DFT results

1. (101) surface of α-cristobalite SiO$_2$ with 4.9 Q³ silanols/nm², band of the bend of OH bonded to Si (mixed with the Si-O stretch of OH bonded to Si; motion of the slab's own bonds; the 5th highest in wavenumber of 6 such; one mode per cell) at the reacting site before the step Si-O-H* + HfCl4 → Si-O-HfCl3* + HCl (earlier: SiCl4 binds at O-H and loses Cl as HCl, then H2O replaces the grafted group's Cl with OH, releasing HCl (three times)), supercell cross-section 1.6 nm²: GGA-PBEsol (remark: such values missed their lab check in r2SCAN+rVV10) harmonic frequency 944 cm-1